DFT results

When monoclinic CdCl2·2H2O in C2/m is calculated with r2SCAN+rVV10, the quadrupole coupling size (Cl) is 10.4 MHz and the highest NQR line (Cl) is 5.48 MHz. We ran r2SCAN on Li4TiO4 in Cmcm and found that its electron density of states mass is 11 m_e, its effective density of conduction states at 300 K is 9.1e+20 per cm³, its distance to the next conduction band is 0.10 eV, its hole mass is 4.2 m_e, its hole density of states mass is 10 m_e and its effective density of valence states at 300 K is 8.3e+20 per cm³. When monoclinic Zn3RhHf in P2_1/m is calculated with r2SCAN, the plasma frequency is 3.27 eV, the rms Fermi velocity is 5.29 ×10⁵ m/s, the resistivity times mean free path is 27.4 ×10⁻¹⁶ Ω m², the lowest plasma frequency is 2.75 eV, the highest plasma frequency is 3.73 eV and the resistivity times mean free path along best axis is 23.6 ×10⁻¹⁶ Ω m². We ran r2SCAN on tetragonal Rh5LaCaAs2 in P4/mmm and found that its electrons per atom (filled shells, As 4s) is 1.6, its band centre from the Fermi level (filled shells, As 4s) is -12.28 eV, its electrons per atom (filled shells, As 4p) is 3.5 and its band centre from the Fermi level (filled shells, As 4p) is -4.64 eV.